Simulation summary

With MACE-MPA-0 (machine-learned potential), we obtain for BiSb$_3$STe$_2$Se$_3$ in Cm (remark: doubtful: it includes the strain energy of another functional's geometry) a BiSb$_3$STe$_5$–BiSb$_3$SSe$_5$ mixing energy (Cm endmembers as reference) of 13.89 meV atom⁻¹.